intermetallic LiTiRhPb (F$\bar{4}$3m), under an applied pressure of 10 GPa by rev-vdW-DF2 -> average volume per atom 15.0 A^3/atom
ZrIr2Cu (P4/mmm) by r2SCAN -> intrinsic resistivity at 300 K 23.1 micro-ohm cm
intermetallic TaHf$_2$W$_3$ (P4/mmm), at the lattice parameters of TaNb$_2$W$_3$ by r2SCAN -> mean NN distance 2.777 Å, average of the 8 shortest interatomic distances from the Hf site 2.817 Å
Ta$_3$Sn$_2$SbO$_{12}$ (P1) by r2SCAN -> average volume per atom 12.9 A^3/atom
ZnAg$_2$GeTe$_4$ (I$\bar{4}$2m) by vdW-DF2 -> near-Fermi-level density of states (DOS, window half-width ≈ 0.2 eV) 0.329 states/eV per atom
HfSi$_5$C$_4$Ge$_2$ (P3m1) by r2SCAN -> near-Fermi-level density of states (DOS, window half-width ≈ 0.4 eV) 0.204 states/eV per atom
Al$_4$NAsSb$_2$ (R3m) by PBEsol -> softest optical mode frequency at q = 0 (negative if unstable) -59.61 cm^-1
Al$_3$GaBAs$_5$ (R3m) by PET-OMat-S (machine-learned potential) -> single-crystal elastic constant C44 38.10 GPa, Poisson's ratio (Voigt–Reuss–Hill average) 0.252, Vickers hardness predicted by an empirical model 6.395 GPa, aggregate compressional wave velocity V$_P$ 5.580 km s⁻¹, speed of sound (shear waves, polycrystal) 3.213 km s⁻¹, Debye characteristic temperature from elastic data 380.8 K
intermetallic HfTiZn$_4$Al$_2$ (P$\bar{6}$m2) by BEEF-vdW -> calculated E$_{gap}$ 0.00 eV
intermetallic VPd$_2$Pt (P4/mmm), -2.4% (100) biaxial strain, out-of-plane dimension fixed by SevenNet-l3i5 (machine-learned potential) (remark: without LO-TO splitting) -> highest phonon wavenumber at q = 0 (without LO–TO splitting) 243 cm^-1
Zr$_6$CO$_2$ (P$\bar{3}$1m) by PBEsol -> softest optical mode frequency at q = 0 (negative if unstable) 108.0 cm^-1
Ba5In (P4/mmm), +2.4% biaxial strain in the (100) plane by MACE-MPA-0 (machine-learned potential) -> softest optical mode frequency at q = 0 (negative if unstable) 24.22 cm^-1
Cd2ZnSeTeS (Cc) by LDA (remark: doubtful: it includes the strain energy of another functional's geometry) -> enthalpy of formation -0.53 eV atom⁻¹
SrCa2N2 (P-3m1) by PBEsol (remark: without LO-TO splitting) -> highest phonon wavenumber at q = 0 (without LO–TO splitting) 396 cm^-1
Ga3AlP2Sb2 (R3m), on the lattice of Ga3AlAs2Sb2 by SevenNet-0 (machine-learned potential) -> softest optical mode frequency at q = 0 (negative if unstable) 41.14 cm^-1
strontium yttrium silver fluoride (Sr$_2$YAgF$_8$) (I4/mmm) by r2SCAN (remark: without LO-TO splitting) -> highest phonon wavenumber at q = 0 (without LO–TO splitting) 419 cm^-1
intermetallic PtTiCuAl (P4$_2$/mmc) by optPBE-vdW -> near-Fermi-level density of states (DOS, window half-width ≈ 0.2 eV) 0.562 states/eV per atom, spin polarization near E$_F$ 36.15 %, largest on-site spin moment 0.504 Bohr magnetons
BiSBr (P21/m), +1.6% biaxial strain in the (100) plane, other dimensions held by r2SCAN+D3(BJ) -> calculated E$_{gap}$ 1.72 eV [expt.: unstrained BiSBr (Pnma): optical gap 1.96 eV (optical absorption)]
sperrylite (PtAs$_2$) by HSE03 -> calculated E$_{gap}$ 0.47 eV [expt.: band gap 0.8 eV (thermal gap)]
InGaZnO4 (R3m), +1.5% uniaxial strain along [1-100], other dimensions held by PBEsol (remark: without LO-TO splitting) -> highest phonon wavenumber at q = 0 (without LO–TO splitting) 615 cm^-1
intermetallic SrLa$_2$Al$_2$ (Cmmm) by HISS -> near-Fermi-level density of states (DOS, window half-width ≈ 0.2 eV) 0.882 states/eV per atom
PdAuIn2 (P-3m1) by OFR2 -> calculated E$_{gap}$ 0.00 eV
sodium calcium yttrium fluoride (NaCaYF$_6$) (P3) by PBEsol -> average volume per atom 12.0 A^3/atom
intermetallic Ni$_3$Ga (Pm$\bar{3}$m) by AM05 -> net magnetization 0.18 Bohr magnetons per atom [expt.: Ni3Ga (Pm-3m): saturation moment per atom 0.122 μB (doped with 1 at.% Fe; printed per Fe atom, magnetization)]